First-principles data

Crystal	Symmetry	Case	Theory	Remark	Ionization potential [eV]
ordered MoS0.5Se1.5	#31	freestanding sheet, 2 monolayers	HSE06@PBE	doubtful	5.6